First-principles data

According to PBE, MnPO$_4$ (Cmcm) (+2% isotropic strain within the (001) plane) has a volume of 11.5 Å³ per atom. According to PBEsol, ordered Hg$_{0.5}$Cd$_{0.5}$S$_{0.5}$Te$_{0.5}$ (P3m1) has a volume of 29.6 Å³ per atom.